DFT results

1. amorphous InGaZnO4, In atom (with a share of the trapped electrons; neighbours O at 2.11, 2.17 and 2.25 Å; nearest metal Zn at 2.56 Å; 3.93 Å from the defect) at interstitial H (charge -1; as a hydroxyl; nearest metals Ga at 2.3 Å, In at 2.4 Å, Ga at 2.4 Å, Ga at 2.6 Å and In at 3.0 Å): HSE06 ΔSCF on r²SCAN geometries (remark: not checked against measurements; a learned potential made the glass; metals trap two of the electrons, and in HSE06 such forms are almost never as stable as charge +1; includes a lasting rearrangement of the glass; without the cell's charged background, about 0.2 eV higher per unit of positive charge) E_B(In 3d) − ⟨E_B(In 3d, defect-free film)⟩ -0.46 eV